Computed values

When iron disulfide (I-42d) is calculated with r2SCAN+rVV10 (remark: the magnetic order is undecided), the site magnetic moment (max.) is 2.50 Bohr magnetons, the magnetization is 0.00 T and the magnitude of the spin polarization at the Fermi level is 0.00 %.
Experiment gives AmFe2 (Fd-3m) an ordered moment of 1.7 μB (cubic Laves phase (MgCu2 type), for Fe, neutron diffraction or Mössbauer) and a saturation moment per atom of 1.04 μB (cubic Laves phase (MgCu2 type), magnetization). We ran r2SCAN meta-GGA on AmFe₂ (Fd-3m) and found that its site magnetic moment (max.) is 6.51 Bohr magnetons, its magnetization is 0.52 T, its magnitude of the spin polarization at the Fermi level is 88 % and its E(lowest non-FM order) − E(FM) is -279 meV per magnetic atom.
We ran r2SCAN meta-GGA on Fe₂GaCrO₆ (Cm) and found that its site magnetic moment (max.) is 3.84 Bohr magnetons, its magnetization is 0.33 T and its E(lowest non-FM order) − E(FM) is -214 meV per magnetic atom.
We ran r2SCAN+rVV10 on Cr₂Sn₂S₅ (Pnma) and found that its site magnetic moment (max.) is 2.74 Bohr magnetons, its magnetization is 0.00 T and its E(lowest non-FM order) − E(FM) is -18 meV per magnetic atom.
We ran r2SCAN meta-GGA on Mn3Co (P4/mmm) and found that its site magnetic moment (max.) is 3.57 Bohr magnetons, its magnetization is 1.06 T, its magnitude of the spin polarization at the Fermi level is 6 % and its E(lowest non-FM order) − E(FM) is -226 meV per magnetic atom.
When InMoO₃ (P-1) is calculated with r2SCAN+U, the site magnetic moment (max.) is 1.69 Bohr magnetons and the magnetization is 0.00 T.
We ran r2SCAN meta-GGA on Sc₂CrMoN₄ (P1) and found that its site magnetic moment (max.) is 2.33 Bohr magnetons, its magnetization is 0.00 T and its E(lowest non-FM order) − E(FM) is -25 meV per magnetic atom.
When MnFeF₅ (C2/c) is calculated with r2SCAN+U, the site magnetic moment (max.) is 4.13 Bohr magnetons, the magnetization is 0.00 T and the E(lowest non-FM order) − E(FM) is -83 meV per magnetic atom.
We ran r2SCAN+U on SrMnGeO₅ (C2/c) and found that its site magnetic moment (max.) is 2.50 Bohr magnetons, its magnetization is 0.00 T and its E(lowest non-FM order) − E(FM) is -23 meV per magnetic atom.
When Sr2LaCoO5 (Pna21) is calculated with HSE06 hybrid DFT, the site magnetic moment (max.) is 2.84 Bohr magnetons, the magnetization is 0.00 T and the E(lowest non-FM order) − E(FM) is -4 meV per magnetic atom.
When PaReN₃ (Pnma) is calculated with r2SCAN meta-GGA, the site magnetic moment (max.) is 0.51 Bohr magnetons, the magnetization is 0.00 T, the magnitude of the spin polarization at the Fermi level is 0.00 % and the E(lowest non-FM order) − E(FM) is -30.5 meV per magnetic atom.
We ran r2SCAN meta-GGA on beta-CoGa and found that its site magnetic moment (max.) is 0.72 Bohr magnetons, its magnetization is 0.00 T, its magnitude of the spin polarization at the Fermi level is 0.00 % and its E(lowest non-FM order) − E(FM) is -39 meV per magnetic atom.
When lithium cobalt vanadate (C2/c) is calculated with r2SCAN+U, the site magnetic moment (max.) is 2.59 Bohr magnetons, the magnetization is 0.50 T and the E(lowest non-FM order) − E(FM) is 1 meV per magnetic atom.
When Zr₂TiMo₄CrN₃ (P4/mmm) is calculated with r2SCAN meta-GGA (remark: the magnetic order is undecided), the site magnetic moment (max.) is 1.87 Bohr magnetons, the magnetization is 0.00 T, the magnitude of the spin polarization at the Fermi level is 0.00 % and the E(lowest non-FM order) − E(FM) is -3 meV per magnetic atom.
We ran r2SCAN meta-GGA on CaZrO (P3m1) (remark: the magnetic order is undecided) and found that its site magnetic moment (max.) is 0.11 Bohr magnetons, its magnetization is 0.00 T, its magnitude of the spin polarization at the Fermi level is 1 % and its E(lowest non-FM order) − E(FM) is 3 meV per magnetic atom.
We ran r2SCAN+rVV10 on MnZn2Ga2P4 (Pbcm) and found that its site magnetic moment (max.) is 3.83 Bohr magnetons, its magnetization is 0.00 T and its E(lowest non-FM order) − E(FM) is -29 meV per magnetic atom.
When Co₄CuC₄ (R3m) is calculated with r2SCAN meta-GGA (remark: the magnetic order is undecided), the site magnetic moment (max.) is 1.92 Bohr magnetons, the magnetization is 0.87 T, the magnitude of the spin polarization at the Fermi level is 47 % and the E(lowest non-FM order) − E(FM) is 0.0 meV per magnetic atom.
When Mn₈Al₄B₈PoO₂₄S (P-42m) is calculated with r2SCAN+U, the site magnetic moment (max.) is 4.15 Bohr magnetons, the magnetization is 0.00 T and the E(lowest non-FM order) − E(FM) is -16 meV per magnetic atom.
We ran r2SCAN meta-GGA on La₃Th₄Ga₃ (P4bm) (remark: the magnetic order is undecided) and found that its site magnetic moment (max.) is 0.29 Bohr magnetons, its magnetization is 0.01 T, its magnitude of the spin polarization at the Fermi level is 1 % and its E(lowest non-FM order) − E(FM) is 0.0 meV per magnetic atom.
Measurements on Fe2Co2B (amorphous) find a saturation magnetisation of 1.499 T. When Fe₂Co₂B (Amm2) is calculated with r2SCAN meta-GGA (remark: the magnetic order is undecided), the site magnetic moment (max.) is 3.09 Bohr magnetons, the magnetization is 2.02 T, the magnitude of the spin polarization at the Fermi level is 28 % and the E(lowest non-FM order) − E(FM) is 1 meV per magnetic atom.
When Mn₂WO₇ (P-1) is calculated with r2SCAN+U+rVV10 (remark: the magnetic order is undecided), the site magnetic moment (max.) is 2.54 Bohr magnetons, the magnetization is 0.09 T and the E(lowest non-FM order) − E(FM) is -16 meV per magnetic atom.
We ran r2SCAN meta-GGA on YReFe (Imma) and found that its site magnetic moment (max.) is 2.82 Bohr magnetons, its magnetization is 0.00 T, its magnitude of the spin polarization at the Fermi level is 0.00 % and its E(lowest non-FM order) − E(FM) is -5.2 meV per magnetic atom.
We ran r2SCAN meta-GGA on Na₅RuO₄ (C2/m) and found that its site magnetic moment (max.) is 1.70 Bohr magnetons, its magnetization is 0.00 T and its E(lowest non-FM order) − E(FM) is -4 meV per magnetic atom.
We ran r2SCAN+rVV10 on NiHfSe₄ (P2/m) and found that its site magnetic moment (max.) is 1.10 Bohr magnetons, its magnetization is 0.02 T and its magnitude of the spin polarization at the Fermi level is 16 %.
When KGd4H3Br8 (P21/m) is calculated with r2SCAN meta-GGA (remark: the magnetic order is undecided), the site magnetic moment (max.) is 6.92 Bohr magnetons, the magnetization is 0.00 T and the E(lowest non-FM order) − E(FM) is -21 meV per magnetic atom.
When Fe₂Ga₃Al₅ (C2) is calculated with r2SCAN meta-GGA, the site magnetic moment (max.) is 0.86 Bohr magnetons, the magnetization is 0.00 T, the magnitude of the spin polarization at the Fermi level is 0.00 % and the E(lowest non-FM order) − E(FM) is -15 meV per magnetic atom.
We ran r2SCAN+rVV10 on MnTaNb₂S₆ (P2₁) (remark: the magnetic order is undecided) and found that its site magnetic moment (max.) is 4.14 Bohr magnetons, its magnetization is 0.00 T and its magnitude of the spin polarization at the Fermi level is 0.00 %.
When Ti₂NbAl₂ (Imm2) is calculated with r2SCAN meta-GGA (remark: the magnetic order is undecided), the site magnetic moment (max.) is 0.48 Bohr magnetons, the magnetization is 0.08 T, the magnitude of the spin polarization at the Fermi level is 16 % and the E(lowest non-FM order) − E(FM) is 2 meV per magnetic atom.
We ran r2SCAN+rVV10 on BiCuO₂F (Cc) and found that its site magnetic moment (max.) is 0.62 Bohr magnetons, its magnetization is 0.00 T and its E(lowest non-FM order) − E(FM) is -48.2 meV per magnetic atom.
When CaLa₂IrO₆ (C2/c) is calculated with r2SCAN meta-GGA, the site magnetic moment (max.) is 0.46 Bohr magnetons, the magnetization is 0.00 T and the E(lowest non-FM order) − E(FM) is -6 meV per magnetic atom.
When CaCu₃O₄ (Cmmm) is calculated with r2SCAN+U+rVV10, the site magnetic moment (max.) is 0.63 Bohr magnetons, the magnetization is 0.00 T and the E(lowest non-FM order) − E(FM) is -150 meV per magnetic atom.
We ran r2SCAN+rVV10 on chromium tritelluride (P-31m) and found that its site magnetic moment (max.) is 3.20 Bohr magnetons, its magnetization is 0.00 T and its E(lowest non-FM order) − E(FM) is -169.3 meV per magnetic atom.